Computed values

With vdW-DF-cx, we obtain for the neutral S vacancy (site 2 of 2) in AgNiS$_{4}$ [P2/c, No. 13] (simulation box of 24 atoms) a D(E) averaged from about 0.4 eV below to about 0.4 eV above E$_{F}$ of 0.488 states/eV per atom.
Calculations on the neutral Ti vacancy (site 2 of 2) in Ti$_{4}$C$_{2}$AsSe [P$\bar{6}$m2, No. 187] (simulation box of 32 atoms) with LAK yield a D(E) averaged from about 0.4 eV below to about 0.4 eV above E$_{F}$ of 0.467 states/eV per atom.
Calculations on the neutral Ba vacancy (14-fold site) in Al$_{5}$Ba$_{3}$ [P6$_{3}$/mmc, No. 194] (simulation box of 32 atoms) with r²SCAN yield an average outward relaxation of the first-neighbor shell around the defect of -0.084 Å and a maximum change in position of a host atom of 0.525 Å.
With r²SCAN, we obtain for Ir$_{2}$FeW (100) [I4/mmm, No. 139] (d$_{slab}$ = 3.8 Å) a magnetic moment per atom of 0.7 μB per atom.
Calculations on substitutional Hg on the Al site in Al$_{2}$BeSiN$_{4}$ [I$\bar{4}$2m, No. 121] (sublattice concentration 1/16) with SevenNet-0 (machine-learned potential) yield an energy of substitution of 6.7 eV.
With SCAN+rVV10, we obtain for the neutral Mg vacancy (11-fold site) in In$_{4}$Mg$_{6}$Ca [P$\bar{6}$m2, No. 187] (33-atom supercell, referenced to the pure elements) (remark: doubtful: it includes the strain energy of another functional's geometry) a defect formation energy of 1.1 eV.
Calculations on GaCdCuS$_{3}$ (010) [Cm, No. 8] (d$_{slab}$ = 3.8 Å) with GGA-PBEsol yield a VBM depth below vacuum of 5.3 eV.
Calculations on YLa$_{2}$B$_{6}$ [R$\bar{3}$m, No. 166] with PET-OMat-S (machine-learned potential) yield a v$_{t}$ (polycrystal) of 4.379 km/s and a Debye temperature from elastic constants of 603.7 K.
Calculations on MgTiPdIn [P4mm] with HSE yield an elastic tensor component C$_{33}$ of 101.3 GPa, an elastic tensor component C$_{44}$ of 46.35 GPa and a Voigt-Reuss-Hill Poisson ratio ν$_{VRH}$ of 0.304.
With r²SCAN, we obtain for Sr$_{3}$SeTe$_{2}$ [Immm, No. 71] a harmonic average of the effective mass of holes over crystal directions of 0.420 m_0.
Calculations on Nb$_{3}$Ti$_{5}$CN$_{7}$ [Cm, No. 8] with r²SCAN yield a D(E) averaged from about 0.4 eV below to about 0.4 eV above E$_{F}$ of 0.401 states/eV per atom.
With DFT-LDA, we obtain for the (110) surface of VMn2Co [Fm-3m] (6.0 Å film) (remark: doubtful) a WF of 4.6 eV.
With r²SCAN, we obtain for Ba substituting for K (next to 3 Bi and 6 K) in RbK2Bi [P-6m2] (1 in 12) (remark: doubtful) an energy of substitution of -0.4 eV.
Calculations on Sn$_{2}$CdPbTe$_{4}$ (010) [C2/m, No. 12] (d$_{slab}$ = 11.1 Å) with GGA-PBEsol yield a VBM depth below vacuum of 4.3 eV.
Calculations on IrRb$_{2}$CsO$_{4}$ [I$\bar{4}$m2, No. 119] with evGW0@r2SCAN yield a calculated E$_{gap}$ (HOMO-LUMO) of 2.500 eV.
Calculations on a (110)-cut slab of Pt$_{5}$Co (around 8 Å thick, {100} surface in the parent cubic setting, substitutional Ni on the outermost Co sites) with GGA-PBEsol yield a magnetic moment per atom of 0.4 μB per atom.
With r²SCAN, we obtain for a neutral Mg-on-Au antisite defect in Au$_{2}$Mg$_{2}$Ca [P4/mmm, No. 123] (simulation box of 30 atoms) a D(E) averaged from about 0.4 eV below to about 0.4 eV above E$_{F}$ of 0.444 states/eV per atom.
Calculations on Y6Ag4AlGa [I4/mmm] with optB88-vdW (remark: doubtful: it includes the strain energy of another functional's geometry) yield an E$_{form}$ of -0.4 eV per atom.
Calculations on substitutional Rh on the W site in D019 Ir$_{3}$W (sublattice concentration 1/6) with r2SCAN+SOC (remark: doubtful: it includes the strain energy of another functional's geometry) yield an energy of substitution of 1.7 eV.
Calculations on a 2D form of scandium sesquiselenide [P$\bar{3}$m1, No. 164] (thickness 1 layer) with DFT-LDA yield a VBM depth below vacuum of 6.5 eV.
Calculations on a neutral C vacancy (site 4 of 6) in Ta3NbV2C6 [P3m1] (48-atom cell, from the pure elements) with PET-OMAD-S (machine-learned potential) yield a defect formation energy of -0.1 eV.
Calculations on a 2D form of rhombohedral chromic chloride (thickness 1 layer) with rev-vdW-DF2+SOC yield a VBM depth below vacuum of 6.8 eV.
With r2SCAN+rVV10, we obtain for AlTi$_{2}$ (10$\bar{1}$0) [P6$_{3}$/mmc, No. 194] (d$_{slab}$ = 15.6 Å) a WF of 4.0 eV.
Calculations on NiZn$_{3}$O$_{4}$ [Cmmm, No. 65] with GGA-PBEsol (remark: not the ground state) yield a v$_{t}$ (polycrystal) of 3.152 km/s and a Debye temperature from elastic constants of 497.5 K.